DFT results

Al(N(CH3)3) adsorbed on Al-terminated NiAl(100) by r2SCAN+rVV10//rev-vdW-DF2 (remark: the same calculation in rev-vdW-DF2 missed its lab check) → energy of formation from Al(s), CH4(g), NH3(g) and H2(g) 1.12 eV
cubic diamond (C), sulfur-hydrogen pair (S_{C}–H_{i}), energetically preferred configuration in each charge state by DD-r2SCAN → relaxation volume in charge state 0 10.4 Å3, lower bound over defect orientations of the formation energy change per unit tensile biaxial strain in the (001) plane, defect charge 0 -640 meV/%, (dE_f/dε_∥)_max over orientations, (001) biaxial strain, tension positive, q = 0 -499 meV/%, rate of change of the formation energy with uniaxial-stress tensile strain along [110], q = 0, lowest value over orientations -477 meV/%, strain sensitivity of the defect formation energy under [110] uniaxial tensile stress, signed maximum over orientations (q = 0) -157 meV/%
Si(OEt)4 adsorbed on chlorinated rutile TiO2(110), with 2.6 terminal Cl and 2.6 bridging Cl per nm², intact molecule, surface coverage 0.87 nm^-2 by r2SCAN+rVV10 (remark: not checked against measurements; depends on the slab's thickness) → electronic adsorption energy ΔE_ads, exothermic negative -1.05 eV
the reaction CH3CH2OH* → CH2CH2OH* + H* on Ir(111) precovered with 2.9 PF3 per nm², 1.03 nm² cell by harmonic transition-state theory on optB88-vdW//rev-vdW-DF2 (remark: the same calculation in rev-vdW-DF2 missed its lab check on clean surfaces' barriers; any barrier to entering the layer is left out) → log10 of the reactive sticking probability at 300 °C, assuming no blocking by the layer -2.7
SrO-terminated tetragonal SrTiO3 (001), originally clean, after adsorbing 9.9 HBr per square nanometre, cell area 1.21 nm² by rev-vdW-DF2//r2SCAN+rVV10 (remark: a lower structure may exist; a rebuilt layer, which a real surface needn't reach) → shift of the vacuum level from the unmodified surface, relative to the potential deep in the slab 4.21 eV
bare amorphous HfO2, surface Hf atom (bonded to 5 O, and to O of the adsorbate; 1.8 Å below the adsorbate-free surface's top heavy atom) beside reacted acetylacetone (enol) (split into C5H7O2 (on Hf) and H (on O)), coverage 0.84 per nm² by r2SCAN on r2SCAN+rVV10 geometries (remark: one small patch, and a learned potential made the glass; other products may be lower) → Bader effective charge of hafnium in the ground state 2.66 e, final-state partial charge on Hf from Bader analysis, including the charge of the core hole 2.79 e
Si4O5N2 (amorphous), reaction Si-N + HCl → Si-Cl + H-N of one molecule with one Si-N bond, one representative 1.71 Å bond, attacked Si coordinated by 1 O and 3 N, leaving N by 3 Si at 113° and 119° to that bond by transition-state theory on r2SCAN+rVV10 (remark: not checked against measurements; a learned potential made the glass; the highest of 2 saddles; the attacked bond doesn't fully break; no tunnelling or back reaction) → log10 of the pre-exponential factor in s⁻¹ at 900 °C, including the zero-point contribution 12.8
cubic Y2O3, fluorine-nitrogen pair (FO–NO), charge -1, spin 1/2, about C1 symmetry, nucleus: Y with 6 O at 2.24 to 2.38 Å, 3.82 Å from the atom with the most spin by r2SCAN on HSE06 geometries (remark: this charge is never the stable one) → Voronoi spin population of the atom 0.138 electrons